Computed values

Crystal, Symmetry, System, Functional, Result, measured
SiSe2, "I-42d, #122", under 6 GPa, DD-RSH-CAM, theoretical band gap Eg 2.67 eV, SiSe2 (phase not stated) at ambient pressure: band gap 2.4 eV
InGa3P2As2, "Cm, #8", -, PBEsol, volume per atom 22.6 Å³/atom, -